First-principles data

- Cu3Rb3Sb2 [R-3m], NSP calculation: r²SCAN+rVV10 volume 30.2 Å³ per atom
- BiBr3O3Ra3 [Pnma]: r²SCAN+rVV10 volume 29.4 Å³ per atom
- Mn3O5 [P-1]: DFT-r2SCAN volume 10.4 Å³ per atom
- Ho3Mg3Pd3H [Amm2]: DFT-r2SCAN volume 19.2 Å³ per atom
- INZr [P-3m1]: DFT-r2SCAN volume 21.9 Å³ per atom
- BCuS3 [Cc]: DFT-r2SCAN volume 16.5 Å³ per atom
- NiS6V3 [P-1], NSP calculation: DFT-r2SCAN volume 15.6 Å³ per atom
- B2MnO4 [I4_122]: r²SCAN+U+rVV10 volume 8.1 Å³ per atom